Simulation summary

[PET-OMAD-S (machine-learned potential)] cubic NiAs2 in Pa-3, No. 205, constrained to the PtAs2 lattice: B0 = 66 GPa
[PET-OMat-S (machine-learned potential)] Mo4GaSe4S4 in Cm: B0 = 84 GPa
[Stillinger-Weber (force field)] tetragonal ordered HgS0.5Se0.5 in P-4m2, No. 115: B0 = 59 GPa
[DFT-PBE] cubic Al2Ti in Fm-3m, No. 225: B0 = 71 GPa